Computed values

BaFe2(SeO3)4 (space group P2/c) (for T = 600 K) was studied in r2SCAN+U, where its single-grain lattice thermal conductivity κl (a axis, 100 nm grain) equals 0.85 W/(m K), its κL along b in a single 100 nm grain equals 1.1 W/(m K) and its lattice thermal conductivity along the c axis within a single 100 nm grain equals 0.77 W/(m K).
beryllium diphosphide (space group P4_12_12) was studied in r2SCAN, where its phonon cutoff frequency equals 631 cm⁻¹, its highest zone-centre LO frequency equals 628 cm⁻¹, its arithmetic mean of the phonon frequencies equals 392 cm⁻¹, its θD (from mean phonon frequency) equals 753 K, its widest gap in the phonon density of states equals 45 cm⁻¹ and its zero-point energy equals 73.0 meV/atom.
Within r2SCAN, Sc2AsTe (space group P6_3/mmc) is found to have a ħω_p,a of 3.9 eV and a plasma frequency ωp along c of 1.1 eV.
Within r2SCAN, natisite-type Na2TiGeO5 is found to have an energy above hull (E_hull) of 0.0 meV/atom, an atomization energy per atom of 5.21 eV atom⁻¹ and a mass density of 3.61 g cm⁻³. Experiment gives it a density of 3.56 g/cm³ (single crystal, X-ray density, X-ray diffraction).
Within HSE06 with spin–orbit coupling, Ba2MgBi2 (space group Cmc2_1) is found to have a S (undoped, τ ∝ 1/DOS, 300 K) of -723 μV/K, a S (undoped, τ ∝ 1/DOS, 600 K) of -358 μV/K and a S (undoped, τ ∝ 1/DOS, 900 K) of -227 μV/K.
AuGaS2 (space group Cc) was studied in r2SCAN, where its phonon free energy Fph(50 K) equals 36 meV/atom, its phonon free energy Fph(100 K) equals 31 meV/atom, its phonon free energy Fph(200 K) equals 10 meV/atom, its phonon free energy Fph(298 K) equals -20 meV/atom, its phonon free energy Fph(600 K) equals -155 meV/atom and its phonon free energy Fph(1000 K) equals -393 meV/atom.
Ruddlesden–Popper NaPrTiO4 was studied in r2SCAN, where its highest polar longitudinal optical phonon frequency equals 916 cm⁻¹.
InAlS3 (space group Cmc2_1) (for T = 300 K) was studied in r2SCAN+rVV10, where its 50% thermal conductivity accumulation frequency at 100 nm grain size equals 72 cm⁻¹ and its 90% thermal conductivity accumulation frequency at 100 nm grain size equals 159 cm⁻¹.
rhombohedral Sb2Te3 (space group R-3m) (at 300 K) was studied in r2SCAN+rVV10, where its median vg (heat carriers, lowest-κ direction) equals 0.87 km s⁻¹ and its median lifetime of heat-carrying phonons along the direction of lowest thermal conductivity equals 34 ps.
Y2CrO6 (space group I-42m) was studied in HSE06, where its electronic contribution to the dielectric constant equals 3.81, its index of refraction equals 1.95, its n_max − n_min equals 0.027, its reflectivity below the band gap equals 0.104 and its electronic polarizability volume equals 14.1 Å³ per formula unit.
LiErSe2 (space group R-3m) was studied in r2SCAN, where its Li RMS displacement per axis at 298 K equals 0.196 Å, its Er RMS displacement per axis at 298 K equals 0.093 Å and its Se RMS displacement per axis at 298 K equals 0.093 Å.
Within r2SCAN+U, SrTi4O8 (space group P-1) is found to have a phonon free energy Fph(50 K) of 68 meV/atom, a phonon free energy Fph(100 K) of 67 meV/atom, a phonon free energy Fph(200 K) of 59 meV/atom, a phonon free energy Fph(298 K) of 44 meV/atom, a phonon free energy Fph(600 K) of -37 meV/atom and a phonon free energy Fph(1000 K) of -200 meV/atom.
Within r2SCAN+U, CoSnTeO6 (space group P-31c) is found to have an O c-axis RMS displacement at 298 K of 0.079 Å and a square root of the mean-square displacement (MSD) of O along an axis normal to c at 298 K of 0.074 Å.
Electrons in SrGa2SiO6 (space group C2/c) was studied in HSE06 with spin–orbit coupling, where its Seebeck coefficient S at T = 300 K and doping concentration 1e+18 cm⁻³ equals -386 μV/K, its Seebeck coefficient S at T = 300 K and doping concentration 1e+19 cm⁻³ equals -197 μV/K and its Seebeck coefficient S at T = 300 K and doping concentration 1e+20 cm⁻³ equals -60 μV/K.
CaZn2As2 (space group P-3m1) (at 300 K) was studied in r2SCAN, where its κL equals 4.7 W/(m K), its isotopically pure lattice thermal conductivity equals 4.7 W/(m K), its κL at 100 nm grain size equals 3.1 W/(m K), its lattice thermal diffusivity αL equals 2.5 mm²/s, its CV per unit volume equals 1.90 MJ/(m³ K) and its heat-capacity-weighted anharmonic linewidth (% of frequency) equals 2.1.
Within r2SCAN, AgGeSbO5 (space group C2/c) is found to have a highest polar longitudinal optical phonon frequency of 855 cm⁻¹.
BaThBr6 (space group Pmma) was studied in r2SCAN and r2SCAN+rVV10, where its electronic contribution to the dielectric constant equals 4.16, its ionic permittivity equals 6.30, its index of refraction equals 2.04, its n_max − n_min equals 0.133, its reflectivity below the band gap equals 0.117 and its electronic polarizability volume equals 30.4 Å³ per formula unit.
Within r2SCAN with spin–orbit coupling, holes in Ba2YAuO6 (space group Fm-3m) is found to have a Seebeck coefficient S at T = 600 K and doping concentration 1e+18 cm⁻³ of 800 μV/K, a Seebeck coefficient S at T = 600 K and doping concentration 1e+19 cm⁻³ of 602 μV/K, a Seebeck coefficient S at T = 600 K and doping concentration 1e+20 cm⁻³ of 404 μV/K and a Seebeck coefficient S at T = 600 K and doping concentration 1e+21 cm⁻³ of 210 μV/K.
Within r2SCAN, Mg2AlO2(BO3) (space group Pbam) (for T = 300 K) is found to have a median phonon MFP for thermal transport of 32 nm, a median group velocity of heat-carrying phonons of 5.4 km s⁻¹ and a median relaxation time of heat-carrying phonons of 5.2 ps.
NaErO2 (space group R-3m) (at 600 K) was studied in r2SCAN, where its κL equals 4.6 W/(m K), its isotopically pure lattice thermal conductivity equals 4.6 W/(m K), its κL at 100 nm grain size equals 3.7 W/(m K), its lattice thermal diffusivity αL equals 1.6 mm²/s, its CV per unit volume equals 2.96 MJ/(m³ K) and its heat-capacity-weighted anharmonic linewidth (% of frequency) equals 5.6.
Within r2SCAN+U and HSE06, perovskite sodium nickel fluoride is found to have a highest polar longitudinal optical phonon frequency of 537 cm⁻¹.
CaPdIn2 (space group Cmcm) was studied in r2SCAN, where its resistivity at 300 K with current parallel to a equals 17 μΩ·cm, its ρb(300 K) equals 22 μΩ·cm and its electrical resistivity along the c axis at 300 K equals 12 μΩ·cm.
Electrons in BaGa2H2 (space group P-3m1) was studied in HSE06 with spin–orbit coupling, where its Seebeck coefficient S at T = 900 K and doping concentration 1e+18 cm⁻³ equals -30 μV/K, its Seebeck coefficient S at T = 900 K and doping concentration 1e+19 cm⁻³ equals -33 μV/K, its Seebeck coefficient S at T = 900 K and doping concentration 1e+20 cm⁻³ equals -61 μV/K and its Seebeck coefficient S at T = 900 K and doping concentration 1e+21 cm⁻³ equals -64 μV/K.
BaTeSe2 (space group Pm) was studied in r2SCAN+rVV10 (remark: has imaginary modes; may be too low, without LO-TO splitting), where its phonon cutoff frequency equals 196 cm⁻¹.